Computed values

## hydroxylated m-ZrO2(-111) with 4.5 bridging OH/nm², reaction O-H* + Ru(EtCp)2 → O-Ru(EtCp)* + EtCpH (Ru(EtCp)2 = bis(ethylcyclopentadienyl)ruthenium) at a full inhibitor layer of acetic acid (bound by AcOH + OH* → C2H3O2* + H2O; 4.5 per nm²), less one molecule per cell,, 1.33 nm² periodic slab, gas held at 10 Pa
transition-state theory on rev-vdW-DF2//r2SCAN+rVV10 results
remark: not checked against measurements; with estimated vibrations
log10 of the site-normalized net reaction rate in s⁻¹ at 150 °C, with competing channels neglected: -26.8
log10 of the site-normalized net reaction rate in s⁻¹ at 250 °C, with competing channels neglected: -22.1
log10 of the site-normalized net reaction rate in s⁻¹ at 350 °C, with competing channels neglected: -18.8

## oxidation of the In–As bond in the InAs cluster model In(OH)2(H2O)-AsH2 by Cl2 in aqueous solution, 1 M etchant, +3 explicit H2O, multi-step oxidation
PBE0-D3(BJ)/SMD//B3LYP-D4 results
remark: this method missed its lab check; the change with temperature is unreliable; the metal has fewer neighbors than in many solids, so may react far more easily than its film; the metal may hold too few waters; ωB97M-V's barriers on metals are below measured ones
per-bond log10 TST rate (rate in s⁻¹) for 1 M etchant at T = 80 °C: 9.5

## amorphous SiO2 surface bearing 4.1 OH groups per nm², reaction O-H* + SiH3Cl → O-SiH2Cl* + H2, slab cell with a surface area of 1.45 nm²
optB88-vdW//r2SCAN+rVV10 results
remark: r2SCAN+rVV10 missed its lab check on barriers; one patch of a glass that a learned potential made; the slab has a lower form
activation energy from the adsorbed state: 1.28 eV
E_TS − E(separated reactants): 0.61 eV

## rutile SnO2 (P4_2/mnm), complex formed by a missing Sn atom and a missing O atom (V_Sn–V_O), lowest formation energy configuration for each q
DD-r2SCAN results
remark: not checked against measurements
minimum eigenvalue of the elastic dipole tensor P(q = -2), electron chemical potential at the VBM (positive for a defect that expands the host): 3.2 eV
intermediate principal double-force moment of the defect (elastic dipole, positive = expansive), charge -2, Fermi level at the top of the valence band: 5.3 eV
elastic dipole tensor, max. principal value (q = -2, E_F at VBM, > 0 for expansion): 16.7 eV

## m-HfO2, Hg-for-Hf substitution (Hg_Hf), total magnetic moment 1 μB for q = -1 and 0 μB for q = -2
DD-r2SCAN results
remark: such values missed their lab check
lattice relaxation energy in charge state -1, starting from the relaxed structure of charge state -2: 0.84 eV
Huang–Rhys S of the final charge state -1 after a vertical transition at the geometry of charge state -2: 26
effective vibrational energy ħΩ of the charge -1 state along the -1/-2 configuration coordinate: 25 meV
lattice relaxation energy in charge state -2, starting from the relaxed structure of charge state -1: 0.98 eV
Huang–Rhys S of the final charge state -2 after a vertical transition at the geometry of charge state -1: 31
effective vibrational energy ħΩ of the charge -2 state along the -1/-2 configuration coordinate: 25 meV

## 4H-SiC (P6_3mc), complex formed by an O interstitial and antisite Si on the C sublattice (O_i–Si_C), 4H polytype, 0 charge state, C1 symmetry
r2SCAN results
remark: the structure changed as it relaxed
⟨d(O–Si)⟩ over 2 Si neighbors of the defect O: 1.600 Å
length of the 2nd shortest Si–O bond at the defect center: 1.616 Å
net integrated spin magnetization: 0 μ_B

## CoCl2 + SiH2 → Co(SiH2Cl)Cl (insertion, gas phase)
ωB97X-D3(BJ) results
remark: the bond is only partly broken in the product
internuclear distance R(Co-Cl) of the ruptured bond in the reaction product: 2.43 Å
Mayer's bond order for the ruptured cobalt-chlorine bond in the reaction product: 0.43
new Co–Si bond length in the product: 2.33 Å
product Mayer bond order for the newly created Co–Si bond: 0.86
new Si–Cl bond length in the product: 2.20 Å
product Mayer bond order for the newly created Si–Cl bond: 0.78

## (110) face of silicon in which every outermost atom carries one hydrogen atom, butanethiol adsorbed, slab cell with a surface area of 1.25 nm²
transition-state theory on ωB97M-V//r2SCAN+rVV10 results
remark: not checked against measurements
log10(k_des/s⁻¹) for molecular desorption at 150 °C: 12.2